According to a collision-limit estimate on ωB97M(2)//PBE0-D3(BJ), the gas-phase reaction AlCl2(NHMe) → AlCl2 + NHMe (remark: not checked against measurements) has a log10 of an upper bound on the high-pressure rate constant in s⁻¹ at 200 °C of -27.2, a log10 of an upper bound on the high-pressure rate constant in s⁻¹ at 300 °C of -19.2 and a log10 of an upper bound on the high-pressure rate constant in s⁻¹ at 400 °C of -13.6.